First-principles data

* trigonal Ge11Sn [P3m1, No. 156], Bi on the Ge site (site 10 of 11), 1-in-44 replacement: PBE lattice constant a 4.172 Å, c lattice constant 20.31 Å, mean dopant-site bond length (CN = 4) 2.752 Å, relative variation of the volume per atom 2.015 %
* fcc Ni: r2SCAN total magnetic moment per atom 0.72 μB per atom [experimental value: saturation moment per atom = 0.6 μB (bulk value)]
* rhombohedral GeLu2O6Ti [R3, No. 146]: MACE-MPA-0 (machine-learned potential) K0 135 GPa
* orthorhombic ordered Rb0.5Na0.5LiO(100) [Pmn21, No. 31], 3.4 Å thick film: PET-MAD-S 1.6 (machine-learned potential) surface energy γ 0.50 J m-2
* CoPtSi2, (010) slab, with a thickness of about 12 Å, orientation given in the ordered crystal's own axes: vdW-DF-cx average DOS within approximately ±0.2 eV of the Fermi level 0.310 states/eV per atom
* CInTi2 MAX phase, neutral C vacancy defect, 32-atom simulation cell: PBE average displacement of first-nearest-neighbor atoms away from the defect site 0.081 Å, maximum displacement of a host atom from its unrelaxed position 0.083 Å
* tetragonal ordered AlAs0.5P0.5 [P-4m2, No. 115]: r2SCAN εs 9.8
* monoclinic S4TaW [Pm, No. 6], atomically thin sheet, N = 2 layers: LDA average DOS within approximately ±0.2 eV of the Fermi level 0.431 states/eV per atom
* beta-BMo(001) [Cmcm, No. 63], 10.7 Å thick film: r2SCAN surface energy γ 3.57 J m-2
* tetragonal CuO [P42/mmc, No. 131]: PBEsol (remark: doubtful) ΔEf -0.65 eV atom⁻¹ [experimental value: CuO (monoclinic, C2/c): formation enthalpy = -157.3 kJ/mol]
* orthorhombic ordered CdS0.5Te0.5 [Pmn21, No. 31]: PBEsol K0 50 GPa
* Ga2Al3NP4 [Cm], (010) surface, 5.6 Å film: PBEsol ionization potential (IP) 5.54 eV
* GaAl5N6 [P3m1], neutral N vacancy (site 1 of 6), 48-atom cell, from the pure elements: PBEsol E_f 5.57 eV
* HfZrTaSe6 [P312], sheet, 1 layer: PBE+D3(BJ) average nearest-neighbor distance 2.628 Å, height difference Δz between the highest and lowest atoms 3.250 Å, lattice constant a 6.294 Å
* SrZrO2 [R3m]: r2SCAN volume 19.2 Å3/atom
* monoclinic ordered In0.6Ga0.4N [Cm, No. 8], Al on the In site (site 1 of 3), 1-in-9 replacement: PBEsol substitution energy -2.89 eV
* cubic ordered Cs0.5K0.5B3H3 [F-43m, No. 216]: PET-OMat-S (machine-learned potential) Debye temperature from elastic wave velocities 234.0 K
* rhombohedral ordered Ge0.75Si0.25 [R3m, No. 160], In on the Ge site (next to 4 Ge), 1-in-21 replacement: WC (remark: doubtful: it includes the strain energy of another functional's geometry) substitution energy 0.83 eV
* orthorhombic CN2Ti2V(010) [Immm, No. 71], 8.3 Å thick film: LDA average DOS within approximately ±0.2 eV of the Fermi level 0.394 states/eV per atom
* 6H-ZnS [P63mc], (10-10) surface, 11.1 Å film: PBE0@PBE ionization potential (IP) 6.30 eV [experimental value: ZnS (phase not stated): ionisation energy = 7.5 eV (photothreshold)]
* LuMg, (11-20) slab, ≈10 Å thick, Lu → Y substitution at the outermost Lu sites: PW91 average DOS within approximately ±0.2 eV of the Fermi level 1.451 states/eV per atom
* monoclinic Al2GaIn2N6Sc [Cm, No. 8]: PBEsol harmonic mean of the directional hole effective masses 0.650 mₑ, mixing energy relative to InGaAlN3 and InScAlN3 in the Cm structure 6.900 meV atom⁻¹
* hexagonal C2MoSi [P63mc, No. 186]: r2SCAN ΔEf 0.22 eV atom⁻¹
* monoclinic AsAuO3 [C2/c, No. 15]: PBE (remark: doubtful) ΔEf -0.68 eV atom⁻¹